First-principles data

We ran DFT-HSE06 on a chromium atom occupying a gallium lattice site (CrGa) in GaAs (charge -1, spin 2, about Cs symmetry, nucleus: As with 3 Ga at 2.41 to 2.44 Å and 1 Cr at 2.49 Å, 2.49 Å from the atom with the most spin, mean of 2 alike) (remark: the isotropic part lacks core polarization; in a test radical the isotropic part was over 25% off the all-electron value) and found that its smallest-magnitude principal value of the ⁷⁵As hyperfine tensor is -21.8 MHz, its intermediate-magnitude principal value of the ⁷⁵As hyperfine tensor is -22.6 MHz and its ⁷⁵As principal hyperfine coupling constant of largest magnitude is -34.2 MHz.
We ran DFT-HSE06 on an arsenic–lithium defect pair (AsN–LiGa) in GaN (charge -1, spin 1/2, about C3v symmetry, nucleus: As with 3 Ga at 2.30 Å and 1 Li at 2.39 Å, part of the defect and with the most spin) (remark: the isotropic part lacks core polarization; in a test radical the isotropic part was over 25% off the all-electron value) and found that its smallest-magnitude principal value of the ⁷⁵As hyperfine tensor is 459 MHz, its intermediate-magnitude principal value of the ⁷⁵As hyperfine tensor is 459 MHz and its ⁷⁵As principal hyperfine coupling constant of largest magnitude is 1014 MHz.
We ran DFT-HSE06 on an arsenic–fluorine defect pair (AsSi–FC) in 4H-SiC (4H polytype, charge +1, spin 1/2, on the hexagonal site of Si and the quasi-cubic site of C, about C1 symmetry, nucleus: As with 3 C at 1.96 to 2.00 Å, part of the defect, 3.16 Å from the atom with the most spin) (remark: the isotropic part lacks core polarization; in a test radical the isotropic part was over 25% off the all-electron value) and found that its smallest-magnitude principal value of the ⁷⁵As hyperfine tensor is 759 MHz, its intermediate-magnitude principal value of the ⁷⁵As hyperfine tensor is 783 MHz and its ⁷⁵As principal hyperfine coupling constant of largest magnitude is 839 MHz.